## trigonal NbWSi3C5 in No. 156, neutral V_C center (site 3 of 5), 40-atom cell, from the pure elements
DFT (PBEsol) results
formation energy: 2.91 eV